FeO [No. 225], under biaxial strain of +2% in the (001) plane; PET-OMat-S (machine-learned potential); energy relative to the unstrained cell: -4.572 meV/atom; mean in-plane stress, positive in tension: -1.950 GPa
Hf₂Sc₂O₅Se₂ [No. 139], at 4 gigapascals; r2SCAN; hole mass (harmonic mean over directions): 0.522 m_e